Simulation summary

1. tetragonal hafnium tungsten oxide HfWO5 [I4mm]: GGA-PBE E_f -2.57 eV per atom
2. tetragonal cadmium zinc sulfide CdZn4S5 [I-4m2]: r²SCAN (remark: doubtful: it includes the strain energy of another functional's geometry) E_f -0.93 eV per atom
3. Co2PtNiSi4 [Pm]: GGA-PBEsol E_f -0.63 eV per atom
4. trigonal cadmium mercury telluride CdHgTe2 [P3m1]: GGA-PBE E_f -0.30 eV per atom
5. stannite-type FeCu2GeSe4: SevenNet-l3i5 (machine-learned potential) E_f -0.24 eV per atom
6. cubic RbGeBr3: GGA-PBEsol E_f -1.21 eV per atom
7. trigonal Ge2As2Te5 [P3m1], 29% unlike-species pairs, P3m1 ordering: LDA (remark: doubtful: it includes the strain energy of another functional's geometry) E_f -0.04 eV per atom
8. tetragonal TaFePtNi intermetallic [P4mm]: GGA-PBEsol (remark: doubtful: it includes the strain energy of another functional's geometry) E_f -0.21 eV per atom
9. monoclinic Ge2SnN4 [P21/m]: GGA-PBE E_f 0.15 eV per atom
10. hexagonal WMoCo6 intermetallic [P-6m2]: RPBE (remark: doubtful: it includes the strain energy of another functional's geometry) E_f -0.01 eV per atom
11. thiospinel FeCr4CuS8: GGA-PBEsol E_f -0.66 eV per atom
12. trigonal HgZn5Se5Te [P3m1]: GGA-PBEsol E_f -0.51 eV per atom
13. cubic strontium hafnium lead oxide Sr2HfPbO6 [Fm-3m]: revPBE E_f -2.34 eV per atom
14. Cd3SeTe2 [P-3m1]: PET-MAD-S 1.6 (machine-learned potential) E_f -0.48 eV per atom
15. tetragonal magnesium cadmium iron oxide Mg2CdFeO4 [P4/mmm]: revTPSS (remark: doubtful: it includes the strain energy of another functional's geometry) E_f -1.23 eV per atom
16. cubic NbHfCaSrO6 [F-43m]: PW91 (remark: doubtful: it includes the strain energy of another functional's geometry) E_f -3.13 eV per atom